Calculations on Mo diffusion along the Σ7 (21-30)[0001] symmetric tilt grain boundary in hcp Ru with PBEsol (remark: the same calculation in r2SCAN missed its lab check; may depend on the cell's width) yield a sum of migration energy along [0001] and any defect formation energy of 2.77 eV, an activation energy in the easiest direction minus the bulk value of -2.79 eV and an effective boundary activation energy with segregation, Q$_{gb}$ + E$_{seg}$, minus the bulk activation energy (lowest-Q direction) of -3.26 eV.